Sc3As4 [I-43d] (on the lattice of U3As4) was studied in BLYP, where its density of states within about 0.4 eV of the Fermi level equals 0.714 states/eV per atom.